Compound; Symmetry; Theory; Remark; Energy of formation [eV/atom]
InGaAl6N8; #156; PET-MAD-S 1.6 (machine-learned potential); -; -1.28
Ir2FeNi; #119; PET-OMat-S (machine-learned potential); -; -0.05
HfAu4; #87; PBEsol; -; -0.45
AgZn2InSe4; #121; TM; -; -0.45
Ti4O; #221; r²SCAN+rVV10; -; -1.23
Pb4Zn2Se5Te; P-3m1; BEEF-vdW; -; -0.47
InGa2BAs3P; #8; LDA; doubtful: it includes the strain energy of another functional's geometry; -0.08
CaAu2Sn2; #139; r²SCAN+rVV10; -; -0.45
Y6Sb3Te2Se; #12; OFR2; -; -1.49
InAl2P2As; #119; PBEsol; -; -0.40
Li2BaCaSbAs; #12; LDA; doubtful: it includes the strain energy of another functional's geometry; -1.02
YPtInAl4; #123; SevenNet-l3i5 (machine-learned potential); -; -0.60